Computed values

Crystal  Space group  Method  Remark  Formation energy [eV/atom]
Cu2CrSe4  P-42m, No. 111  vdW-DF-cx  doubtful: it includes the strain energy of another functional's geometry  -0.13
In4GaAs2Sb3  Imm2  HSE06  doubtful: it includes the strain energy of another functional's geometry  -0.25
InGa3AsBiSb2  Fmm2, No. 42  r²SCAN  -  -0.19
nickel phosphorus triselenide  C2/m, No. 12  r²SCAN  not the ground state; doubtful: it includes the strain energy of another functional's geometry  -0.27
Co4P4TeSe3  Pc, No. 7  HSE06  -  -0.44
Sr2Ag2ZrSe3S2  C2/m, No. 12  SevenNet-0+D3(BJ) (machine-learned potential)  -  -1.35
Nb3WRh4Ni8  I4/mmm  PBEsol  -  -0.30
Ba2Sr2Zn  I4/mmm, No. 139  r²SCAN+D3(BJ)  -  -0.07
Cs2PtCl2Br2  Pmm2, No. 25  r²SCAN+D3(BJ)  -  -1.56
SrLaCa2Au4Ga4  C2/m, No. 12  SevenNet-0 (machine-learned potential)  -  -0.73
CaCu3SiGe3O12  R-3, No. 148  LDA  doubtful: it includes the strain energy of another functional's geometry  -1.96
Au4Ag3In2  C2/m, No. 12  SevenNet-l3i5 (machine-learned potential)  -  -0.13